First-principles data

According to r²SCAN, the (100) Ca4PtZn3 surface in Pmm2 (outermost layer Ca2PtZn, subsurface Ca2Zn2 and, on the other side, outermost layer Ca2Zn2, subsurface Ca2PtZn) has a mean E_surf of 0.77 J m-2 and an average isotropic surface stress (positive = tensile) of 0.3 N/m.
According to r²SCAN, the (001) surface of CaPd2P2 in I4/mmm (ending in P over Ca and, on the other side, ending in 2 Pd over P) has a mean E_surf of 0.99 J m-2 and an average isotropic surface stress (positive = tensile) of 1.4 N/m.
According to r²SCAN, the (011) Ta11Ru surface in Immm (outermost layer Ta, subsurface Ru and, on the other side, outermost layer Ta, subsurface Ta, Ta, Ta, Ta and Ta) has a mean E_surf of 2.97 J m-2 and an average isotropic surface stress (positive = tensile) of 2.7 N/m.
At the r²SCAN level, the (001) La2NiRhZn4 surface in Amm2 (outermost layer half a plane of La, subsurface 2 Zn and Ni and, on the other side, outermost layer half a plane of La, subsurface La, 2 Zn and Rh) shows a mean E_surf of 1.14 J m-2 and an average isotropic surface stress (positive = tensile) of 1.2 N/m.
According to r²SCAN, the (111) C15 HfCo2 surface in Fd-3m (outermost layer Hf, subsurface Co and, on the other side, outermost layer 3 Co, subsurface Hf) has a mean E_surf of 2.70 J m-2 and an average isotropic surface stress (positive = tensile) of 1.6 N/m.
At the r²SCAN level, the (10-11) CaAg4Sb2 surface in R-3m (outermost layer half a plane of Sb, subsurface Ag) shows a mean E_surf of 0.75 J m-2 and an average isotropic surface stress (positive = tensile) of 0.6 N/m.
According to r²SCAN+U, the (100) Mn4OF6 surface in P42/nmc (outermost layer Mn2OF2, subsurface 2 F and, on the other side, outermost layer 2 F, subsurface 2 Mn) has a mean E_surf of 0.71 J m-2 and an average isotropic surface stress (positive = tensile) of 0.6 N/m.
According to r²SCAN, the (001) CaP3 surface in P-1 (outermost layer Ca, subsurface P and, on the other side, outermost layer P, subsurface 2 P) has a mean E_surf of 0.79 J m-2 and an average isotropic surface stress (positive = tensile) of 1.0 N/m.